Q: What does ωB97X-D3(BJ) give for the transition state of the gas-phase protolysis Sn(CH3)2(NH2)2 + NH3 → Sn(CH3)(NH2)3 + CH4 (singlet path)?
A: The r_H–C (forming bond) is 1.53 angstrom and the Mayer bond order between the bond-forming H and C atoms is 0.45.